DFT results

compound & case & method & remark & I$_{IR}$ per cell (E ⊥ surface) [km/mol] \\
\hline
clean Si(111)-2×2 with adatoms & band of the umbrella of SiH3 bonded to Si (2 modes per cell) at the reacting site after the step Si2H6(g) → SiH3* + SiH3* (at an adatom and the nearest rest atom (bare Si and bare Si)), 1.5 nm² cell & PBEsol & not checked against measurements; the product may have lower forms & 230 \\